We ran r²SCAN+U on Ni2ZrO4 (P1) and found that its energy of formation is -2.30 eV/atom.

We ran PBE0 on TlMg2OsO6 (C2) and found that its energy of formation is -1.61 eV/atom.

We ran r²SCAN+rVV10 on MnNb3Se8 (P-3m1) and found that its energy of formation is -0.87 eV/atom.

We ran r²SCAN+rVV10 on GeS4 (P21/c) and found that its energy of formation is -0.23 eV/atom.

We ran DFT-r2SCAN on HoVO4 (P4/nbm) and found that its energy of formation is -3.25 eV/atom.

When WFe3Co8Ga4 (P4/mmm) is calculated with DFT-r2SCAN, the energy of formation is -0.15 eV/atom.

When LiCoMn3O8 (P213) is calculated with r²SCAN+U, the energy of formation is -1.80 eV/atom.

When RuAl2Si (R3m) is calculated with DFT-r2SCAN, the energy of formation is -0.38 eV/atom.

When NiBSb2 (P21/c) is calculated with r²SCAN+rVV10, the energy of formation is -0.06 eV/atom.

We ran DFT-r2SCAN on Mn3Co4Al (Im-3m) and found that its energy of formation is -0.23 eV/atom.

We ran r²SCAN+rVV10 on Au2Ir2Te5 (R3m) and found that its energy of formation is -0.08 eV/atom.

When Ir4Si3 (Pnma) is calculated with DFT-r2SCAN, the energy of formation is -0.53 eV/atom.

When La2MgPtSe5 (Pmc21) is calculated with r²SCAN+rVV10, the energy of formation is -1.61 eV/atom.

We ran DFT-r2SCAN on Pd2VO6 (P42/mnm) and found that its energy of formation is -1.21 eV/atom.

When CoTiO3F (Cc) is calculated with r²SCAN+U, the energy of formation is -2.43 eV/atom.

When Ba2NiGe2P5 (P-1) is calculated with DFT-r2SCAN, the energy of formation is -0.65 eV/atom.